DFT results

orthorhombic CuFe2S3 (Pnma, orthorhombic), neutral Cu-site vacancy, 24 atoms per supercell, pure elements as reference by BEEF-vdW (remark: doubtful: it includes the strain energy of another functional's geometry) → formation enthalpy 0.3 eV